Calculated properties

## LaCo14B2 (I4/mmm), double counting: fixed, bands: pbesol, kelvin: 600
PBEsol+DMFT at 600 K with a fixed double counting, paramagnetic results
DMFT-calculated electronic gap of the paramagnet: 0.0 eV
m*/m_band (DMFT): 2.06
Sommerfeld coefficient γ per formula unit from DMFT: 185.1 mJ/(mol K²)
largest long-lived local moment along one axis in paramagnetic DMFT: 0.78 μ_B
maximum root-mean-square z component of the instantaneous local moment in DMFT: 1.63 μ_B

## Ti2W8Fe5 (P42/mnm), double counting: fixed, bands: pbesol, kelvin: 600
PBEsol+DMFT at 600 K with a fixed double counting, paramagnetic results
DMFT-calculated electronic gap of the paramagnet: 0.0 eV
m*/m_band (DMFT): 1.65
Sommerfeld coefficient γ per formula unit from DMFT: 78.4 mJ/(mol K²)
largest long-lived local moment along one axis in paramagnetic DMFT: 0.82 μ_B
maximum root-mean-square z component of the instantaneous local moment in DMFT: 1.93 μ_B

## Ni3Pd13Te2 (C2/m)
r2SCAN+DMFT at 600 K with a fixed double counting, paramagnetic results
DMFT-calculated electronic gap of the paramagnet: 0.0 eV
maximum root-mean-square z component of the instantaneous local moment in DMFT: 1.07 μ_B
largest long-lived local moment along one axis in paramagnetic DMFT: 0.67 μ_B

## intermetallic Fe3Sn7 (Im-3m), double counting: fixed, bands: r2scan, kelvin: 600
r2SCAN+DMFT at 600 K with a fixed double counting, paramagnetic results
DMFT-calculated electronic gap of the paramagnet: 0.0 eV
largest long-lived local moment along one axis in paramagnetic DMFT: 0.90 μ_B
maximum root-mean-square z component of the instantaneous local moment in DMFT: 1.96 μ_B

## Fe3SeS2 (P-62m), double counting: fixed, bands: pbesol, kelvin: 600
PBEsol+DMFT at 600 K with a fixed double counting, paramagnetic results
DMFT-calculated electronic gap of the paramagnet: 0.0 eV
largest long-lived local moment along one axis in paramagnetic DMFT: 2.48 μ_B
maximum root-mean-square z component of the instantaneous local moment in DMFT: 2.77 μ_B

## cobalt palladium boride Co13Pd4B2 (Cmmm), double counting: fixed, bands: pbesol, kelvin: 600
PBEsol+DMFT at 600 K with a fixed double counting, paramagnetic results
DMFT-calculated electronic gap of the paramagnet: 0.0 eV
m*/m_band (DMFT): 3.83
Sommerfeld coefficient γ per formula unit from DMFT: 643.5 mJ/(mol K²)
largest long-lived local moment along one axis in paramagnetic DMFT: 1.40 μ_B
maximum root-mean-square z component of the instantaneous local moment in DMFT: 1.81 μ_B

## intermetallic Sc4Co2Pd5Sn4 (P-42m), double counting: fixed, bands: r2scan, kelvin: 600
r2SCAN+DMFT at 600 K with a fixed double counting, paramagnetic results
DMFT-calculated electronic gap of the paramagnet: 0.0 eV
largest long-lived local moment along one axis in paramagnetic DMFT: 1.10 μ_B
maximum root-mean-square z component of the instantaneous local moment in DMFT: 1.59 μ_B

## chromium germanide CrGe2 (I4/mcm), double counting: fixed, bands: pbesol, kelvin: 600
PBEsol+DMFT at 600 K with a fixed double counting, paramagnetic results
DMFT-calculated electronic gap of the paramagnet: 0.0 eV
m*/m_band (DMFT): 1.51
Sommerfeld coefficient γ per formula unit from DMFT: 5.8 mJ/(mol K²)
largest long-lived local moment along one axis in paramagnetic DMFT: 0.54 μ_B
maximum root-mean-square z component of the instantaneous local moment in DMFT: 2.08 μ_B

## intermetallic Co7Ni (Fm-3m), double counting: fixed, bands: r2scan, kelvin: 600
r2SCAN+DMFT at 600 K with a fixed double counting, paramagnetic results
DMFT-calculated electronic gap of the paramagnet: 0.0 eV
largest long-lived local moment along one axis in paramagnetic DMFT: 0.61 μ_B
maximum root-mean-square z component of the instantaneous local moment in DMFT: 1.56 μ_B

## hafnium manganese gallium carbide Hf2Mn4Ga3C3 (Cmcm), double counting: fixed, bands: r2scan, kelvin: 600
r2SCAN+DMFT at 600 K with a fixed double counting, paramagnetic results
DMFT-calculated electronic gap of the paramagnet: 0.0 eV
largest long-lived local moment along one axis in paramagnetic DMFT: 0.56 μ_B
maximum root-mean-square z component of the instantaneous local moment in DMFT: 2.03 μ_B

## MnSi (P4/mmm)
PBEsol+DMFT at 600 K with a fixed double counting, paramagnetic results
DMFT-calculated electronic gap of the paramagnet: 0.0 eV
maximum root-mean-square z component of the instantaneous local moment in DMFT: 2.43 μ_B
largest long-lived local moment along one axis in paramagnetic DMFT: 1.70 μ_B
experiment: MnSi (P213): band gap = 0 eV (a metal, no gap)

## intermetallic NiCu (P-6m2)
PBEsol+DMFT at 600 K with a fixed double counting, paramagnetic results
DMFT-calculated electronic gap of the paramagnet: 0.0 eV
m*/m_band (DMFT): 1.84
Sommerfeld coefficient γ per formula unit from DMFT: 7.1 mJ/(mol K²)
maximum root-mean-square z component of the instantaneous local moment in DMFT: 1.00 μ_B
largest long-lived local moment along one axis in paramagnetic DMFT: 0.24 μ_B

## intermetallic Y2Fe3Ru (R-3m), double counting: fixed, bands: r2scan, kelvin: 600
r2SCAN+DMFT at 600 K with a fixed double counting, paramagnetic results
DMFT-calculated electronic gap of the paramagnet: 0.0 eV
largest long-lived local moment along one axis in paramagnetic DMFT: 1.50 μ_B
maximum root-mean-square z component of the instantaneous local moment in DMFT: 2.23 μ_B

## tin vanadium oxide SnV2O6 (P-31m), double counting: fixed, bands: pbesol, kelvin: 600
PBEsol+DMFT at 600 K with a fixed double counting, paramagnetic results
DMFT-calculated electronic gap of the paramagnet: 0.0 eV
m*/m_band (DMFT): 2.10
Sommerfeld coefficient γ per formula unit from DMFT: 49.0 mJ/(mol K²)
largest long-lived local moment along one axis in paramagnetic DMFT: 0.72 μ_B
maximum root-mean-square z component of the instantaneous local moment in DMFT: 1.60 μ_B

## Pr3Lu3CrSbTe (Pnnm)
r2SCAN+DMFT at 600 K with a fixed double counting, paramagnetic results
remark: 4f levels left out; 4f moments left out
DMFT-calculated electronic gap of the paramagnet: 0.0 eV
instantaneous local moment from dynamical mean-field theory: 3.97 μ_B
long-lived local magnetic moment (DMFT): 3.78 μ_B

## titanium vanadium manganese carbide TiVMnC (I4mm), double counting: fixed, bands: r2scan, kelvin: 600
r2SCAN+DMFT at 600 K with a fixed double counting, paramagnetic results
DMFT-calculated electronic gap of the paramagnet: 0.0 eV
m*/m_band (DMFT): 1.20
Sommerfeld coefficient γ per formula unit from DMFT: 2.1 mJ/(mol K²)
largest long-lived local moment along one axis in paramagnetic DMFT: 0.08 μ_B
maximum root-mean-square z component of the instantaneous local moment in DMFT: 1.83 μ_B